Calculated properties

Calculations on monoclinic GaAlPt₄Lu₄ [C2/m, #12] with r²SCAN yield a mean Al–neighbor distance (4 nearest neighbors) of 2.551 Å and a mean Ga–neighbor distance (4 nearest neighbors) of 2.611 Å.